First-principles data

Compound; Symmetry; System; Functional; Remark; Result
PtCdIn2; Cmcm; (021) surface; DFT-r2SCAN; -; WF 3.93 eV
Cu1 Mg1 Ni2 O4; I4/mmm, no. 139; -; r2SCAN+U; the magnetic order is undecided; "largest local moment 1.65 μ_B; spontaneous magnetization 0.00 T"